First-principles data

## gaseous CoCl(CO)3, name: tricarbonylchlorocobalt
ωB97M-V//ωB97X-D3(BJ) results
remark: not checked against measurements; unsure, as CCSD(T) disagrees; a ground state's spin is unsure
adiabatic electron affinity EA_ad: 1.68 eV

## gaseous MgH(NEt2), name: (diethylamido)hydridomagnesium
CCSD(T)//ωB97X-D3(BJ) results
remark: not checked against measurements; the ion is at best metastable
adiabatic electron affinity EA_ad: 0.14 eV
vertical detachment energy (VDE) of the anion: 0.88 eV

## gaseous Hf(O)H2, name: dihydridooxohafnium
r²SCAN-D4//ωB97X-D3(BJ) results
adiabatic electron affinity EA_ad: 1.51 eV

## gaseous Zr(OMe)3(NCMe), name: (acetonitrile)trimethoxozirconium
ωB97M-V//ωB97X-D3(BJ) results
remark: not checked against measurements
adiabatic electron affinity EA_ad: 1.52 eV

## gaseous WCl4(py), name: tetrachloro(pyridine)tungsten
ωB97M-V//ωB97X-D3(BJ) results
remark: not checked against measurements
adiabatic electron affinity EA_ad: 2.06 eV

## gaseous BMe2Ph, name: dimethyl(phenyl)borane
B2GP-PLYP-D3(BJ)//ωB97X-D3(BJ) results
remark: not checked against measurements; more diffuse functions might bind the anion more
adiabatic electron affinity EA_ad: -0.05 eV
vertical detachment energy (VDE) of the anion: 0.08 eV

## gaseous MnH2, name: manganese dihydride
CCSD(T)//ωB97X-D3(BJ) results
remark: spin-contaminated
adiabatic electron affinity EA_ad: 0.28 eV

## gaseous TiCl4(CO), name: carbonyltetrachlorotitanium
ωB97M-V//ωB97X-D3(BJ) results
remark: not checked against measurements; unsure, as CCSD(T) disagrees
adiabatic electron affinity EA_ad: 3.21 eV
vertical detachment energy (VDE) of the anion: 3.66 eV